Task: estimate the r2SCAN+rVV10 result for a free-standing (001) film of 3 cation layers cut from monoclinic (P21/c) ZrO2 (bare) (remark: not checked against measurements; it may have no barrier to the lower form; only metastable).
Answer: average bond distance in metal layer 1 counting from the face with the higher vacuum energy 2.069 Å, average bond distance in metal layer 2 counting from the face with the higher vacuum energy 2.132 Å and average bond distance in metal layer 3 counting from the face with the higher vacuum energy 2.064 Å

Q: What does r2SCAN+rVV10 give for a freestanding (001)-oriented Hf0.5Zr0.5O2 thin film 2 cation layers thick, cut from the ferroelectric orthorhombic Pca2_1 phase (1 × (F⁻ adsorbate on the positive side, substitutional F at an O site on the negative side) per 26 Å² cell, Hf and Zr occupying alternate planes, polar along c) (remark: not checked against measurements; it may have no barrier to the lower form; only metastable)?
A: The mean bond length in cation plane 1 from the P+ surface is 2.033 Å and the mean bond length in cation plane 2 from the P+ surface is 2.096 Å.